DFT results

## Mg3ZnO4 in Pm-3m
rigid-ion Morse (force field) results
mixing enthalpy with respect to Fm3̄m MgO and Fm3̄m ZnO: 2.530 meV per atom

## MgZnO2 in P4/mmm
PBEsol results
remark: doubtful: it includes the strain energy of another functional's geometry
mixing enthalpy with respect to Fm3̄m MgO and Fm3̄m ZnO: -9.726 meV per atom